{"formula": "ScIn₃S₆", "sg": "I4₁/amd, #141", "xc": "r²SCAN+rVV10", "crystallographic density Dx [g/cc]": 4.13, "energy relative to competing phases [meV per atom]": 26, "E_coh [eV/atom]": 4.17}
{"formula": "Ni₂V₄O₉", "sg": "Cc, #9", "case": "j: 0.2, double counting: following, bands: r2scan, kelvin: 600", "xc": "r²SCAN+DMFT at 600 K with J = 0.2 eV", "share of the density of states projected onto magnetic ions at the poorer gap edge in dynamical mean-field theory (0 if there is no gap or a wide band sets it) [%]": 0.00}
{"formula": "BaCuSn₂(131) surface", "sg": "Cmcm, #63", "xc": "r2SCAN meta-GGA", "work function [eV]": 3.37}
{"formula": "Sr₃CaO₄(110) surface", "sg": "Pm3̄m, #221", "xc": "r2SCAN meta-GGA", "surface energy γ [J/m2]": 0.94}
{"formula": "SmGa2", "sg": "P6/mmm", "xc": "r2SCAN meta-GGA", "incompressibility [GPa]": 80}
{"formula": "Hf₃MoN₄", "sg": "Pm3̄m, #221", "xc": "r2SCAN meta-GGA", "calculated electronic band gap [eV]": 0.00}
{"formula": "PdSe", "sg": "P42/m", "xc": "r²SCAN+rVV10", "incompressibility [GPa]": 109}
{"formula": "Tl₃FeO₆", "sg": "R3̄, #148", "xc": "HSE06 hybrid DFT", "maximum magnetic moment on an individual atom [Bohr magnetons]": 4.07, "magnetization [T]": 0.00, "energetic preference for ferromagnetism over the lowest-lying alternative ordering [meV per magnetic atom]": -14}
{"formula": "MgCdZn₂Te₄", "sg": "I4̄, #82", "case": "light: lamp, lifetime: 1, gap: HSE06, bands: semilocal", "xc": "HSE06, with r²SCAN's spin-orbit correction", "calculated energy gap of the cell's light-absorbing material [eV]": 1.99}
{"formula": "RaSbO2Cl", "sg": "Cmcm", "case": "(021) surface", "xc": "r²SCAN+rVV10", "surface energy γ [J/m2]": 0.65}
{"formula": "GeAsSe", "sg": "C2/m, #12", "xc": "HSE06 hybrid DFT", "calculated electronic band gap [eV]": 1.07}
{"formula": "Dy₆Mn₂₃(311) surface", "sg": "Fm3̄m, #225", "xc": "r2SCAN meta-GGA", "surface energy γ [J/m2]": 1.70}
{"formula": "SnV2O7", "sg": "Pa-3", "xc": "r2SCAN meta-GGA", "crystallographic density Dx [g/cc]": 3.27, "energy relative to competing phases [meV per atom]": -2, "E_coh [eV/atom]": 5.54}
{"formula": "LaNiCd", "sg": "P-62m", "xc": "r2SCAN meta-GGA", "magnetization M [Bohr magnetons per atom]": 0.00}
{"formula": "K₂Sr₃I₈", "sg": "C2/m, #12", "xc": "r²SCAN+rVV10", "crystallographic density Dx [g/cc]": 3.56, "energy relative to competing phases [meV per atom]": 39, "E_coh [eV/atom]": 3.31}
{"formula": "NaInO2", "sg": "R-3m", "xc": "derived from DFT (r²SCAN)", "r2SCAN mean-field band gap underlying one-shot GW [eV]": 2.70}
{"formula": "CuZn2AlSe4", "sg": "I-42m", "xc": "r2SCAN meta-GGA", "ΔEf [eV/atom]": -0.80}
{"formula": "wurtzite CdTe", "xc": "the RPA on a second structure type (on r²SCAN's orbitals)", "RPA total energy of the NaCl-type polymorph relative to this structure [meV per atom]": 160}
{"formula": "rock-salt CaTe", "sg": "Fm3̄m, #225", "xc": "r²SCAN+rVV10", "ΔEf [eV/atom]": -1.93, "experimental value": "formation enthalpy = -65 kcal/mol (NaCl type, 298 K)"}
{"formula": "stannite-type Cu₂ZnSiTe₄", "xc": "the RPA on the bulk modulus (on r²SCAN's orbitals)", "B_RPA [GPa]": 59.5}
{"formula": "K3NaFe2O8", "sg": "P-3m1", "xc": "r²SCAN+U", "ΔEf [eV/atom]": -1.39}
{"formula": "ZrTi₂", "sg": "P6/mmm, #191", "xc": "r²SCAN+DMFT at 600 K with a fixed double counting, paramagnetic", "energy gap from paramagnetic DMFT [eV]": 0.0, "mass enhancement m*/m from DFT+DMFT": 1.17}
{"formula": "KLaTe₂", "sg": "R3̄m, #166", "xc": "r2SCAN meta-GGA", "ΔEf [eV/atom]": -1.77}
{"formula": "BI₃", "sg": "P6₃/m, #176", "xc": "rev-vdW-DF2", "magnetization M [Bohr magnetons per atom]": 0.00}
{"formula": "MgIrF₆", "sg": "R3̄, #148", "xc": "derived from the RPA on formation and cohesion (on r²SCAN's orbitals)", "random-phase approximation (RPA) formation energy E_f normalized per F atom [eV]": -3.08}
{"formula": "K₂LiVO₄", "sg": "C2/m, #12", "xc": "HSE06 hybrid DFT", "calculated electronic band gap [eV]": 5.65}
{"formula": "Sc₃GeSe₂", "sg": "Immm, #71", "xc": "r2SCAN meta-GGA", "ΔEf [eV/atom]": -1.60}
{"formula": "Zr₃Fe₈Cu", "sg": "R3m, #160", "xc": "r2SCAN meta-GGA", "magnetization μ_0M (r2SCAN) [T]": 1.06, "μ0H_a (r2SCAN, self-consistent) [T]": -0.347, "upper bound on (BH)_max from self-consistent r2SCAN [kJ/m³]": 0, "hardness parameter κ from self-consistent r2SCAN calculations": 0.00}
{"formula": "Sr₂GeS₄", "sg": "P2₁/m, #11", "xc": "r2SCAN meta-GGA", "rigidity modulus [GPa]": 15, "modulus of elasticity in tension [GPa]": 39}
{"formula": "Li₂Cd₃O₄", "sg": "R3̄m, #166", "xc": "r2SCAN meta-GGA", "magnetization M [Bohr magnetons per atom]": 0.00}
{"formula": "CuCd2AlSe4", "sg": "I-42m", "xc": "r2SCAN meta-GGA", "magnetization M [Bohr magnetons per atom]": 0.00}
{"formula": "Rb₃Te₂S", "sg": "P6̄2m, #189", "xc": "r²SCAN+rVV10", "crystallographic density Dx [g/cc]": 3.57, "energy relative to competing phases [meV per atom]": 37, "E_coh [eV/atom]": 2.79}